Computed values

- reduced-density amorphous InGaZnO4 (ρ = 5.24 g cm⁻³), O atom (bonded to 1 In and 2 Ga at 1.85 to 2.09 Å), sample 5, generated by quenching, no defect introduced: LAK on r2SCAN geometries (remark: such values missed their lab check; a learned potential made the glass) quadrupole coupling C_Q of ¹⁷O 4.96 MHz
- Ge-I, O interstitial, at the measured lattice, charge 0, C1 but nearly C2 symmetry: GGA-PBEsol mean distance from O to 2 Ge neighbours (for the defect's O, 64-site cell, one k-point) 1.786 Å
- Al(CH3)I* fragmentation step giving AlI* + CH3* on an Mo(110) slab: rev-vdW-DF2 (remark: this method missed its lab check; an adsorbate has partly split; a pose with a barely broken bond is lower; no saddle, as the path falls straight to the products) energy of the proposed path's top above the adsorbed reactant 1.15 eV
- splitting of surface-bound HF into adsorbed fluorine and hydrogen atoms on Cu(111): harmonic transition-state theory on r2SCAN+rVV10//rev-vdW-DF2 (remark: the same calculation in rev-vdW-DF2 missed its lab check on barriers) log10 of the forward rate constant in s⁻¹ (200 °C) 4.8, log10 of the forward rate constant in s⁻¹ (300 °C) 6.0, log10 of the forward rate constant in s⁻¹ (400 °C) 6.8, log10 of the backward rate constant in s⁻¹ (300 °C, per site at unit coverages) 2.2, log10 of the reaction probability per collision from the gas (300 °C) -5.6
- WCl(NH2)⁻ formation by gas-phase elimination of atomic Cl from WCl2(NH2)⁻: ωB97M-V//ωB97X-D3(BJ) (remark: not checked against measurements; a ground state's spin is unsure) dissociation energy at 0 K 4.29 eV
- gas-phase reaction e + SiF2(NiPr2) → SiF(NiPr2) + F⁺ + 2e: B2GP-PLYP-D3(BJ)//ωB97X-D3(BJ) (remark: not checked against measurements) thermochemical threshold energy at 0 K 21.87 eV
- ionizing electron–SiH(CF3) collision producing SiH + CF3⁺ + 2e in the gas phase: ωB97M-V//ωB97X-D3(BJ) (remark: not checked against measurements) thermochemical threshold energy at 0 K 12.05 eV
- gaseous Co(SiCl3)(CO)3, name: tricarbonyl(trichlorosilyl)cobalt: binary-encounter-Bethe (BEB) theory on Hartree-Fock orbitals with an ωB97M-V threshold (remark: not checked against measurements; its ionization threshold is unsure; Hartree-Fock's electronic state may differ from DFT's) electron-impact ionization rate coefficient (Maxwellian electrons, kT = 2 eV) 4.9e-16 m³/s, electron-impact ionization rate coefficient (Maxwellian electrons, kT = 3 eV) 3.4e-15 m³/s, electron-impact ionization rate coefficient (Maxwellian electrons, kT = 5 eV) 2.2e-14 m³/s, electron-impact ionization rate coefficient (Maxwellian electrons, kT = 10 eV) 1.2e-13 m³/s
- C atom occupying a grain-boundary interstice in hcp Ru, asymmetric 70° boundary, (10 -6 -4 1)/(8 -6 -2 -9), MLIP stability rank 9/94 (rank 1 most stable), solute coverage 0.99 atoms/nm²: PBEsol + Landauer transport (remark: the same calculation in r2SCAN missed its lab check on pure metals' clean boundaries) specific resistance added to the clean boundary's 0.012 fΩ m², specific resistance 0.774 fΩ m², mean electron reflection probability (incident from the (10 -6 -4 1) grain) 52.0 %, mean electron reflection probability (incident from the (8 -6 -2 -9) grain) 57.8 %, Landauer conductance per area 0.7088 ×10¹⁵ S/m²
- monoclinic HfO2 (P2_1/c, No. 14), B interstitial, net spin moment: 0 μB for charge -1, 1 μB for charge -2: HISS (remark: one charge is never the lowest (negative U); such barriers missed their lab check, and real ones can be far lower) classical capture barrier from the configuration-coordinate curves (electron capture at charge -1) 0.11 eV
- [TeO(HO2)2(OH)3]⁻(aq), octahedral, singlet, ligand bound by 2 O, protonated at O ×2; ligand, in any protonation state: peroxide: ωB97M-V/SMD//B3LYP-D4 with 12 explicit outer waters total intrinsic atomic orbital charge on the outer waters -0.14 e
- an isolated pair of neutral Ca and Ge atoms, lowest electronic state found, relative to the separate atoms: scalar-relativistic LDA (remark: not checked against measurements) interaction energy (1.8 Å apart) 2.899 eV, interaction energy (2 Å apart) 0.695 eV, interaction energy (2.2 Å apart) -0.702 eV, interaction energy (2.4 Å apart) -1.654 eV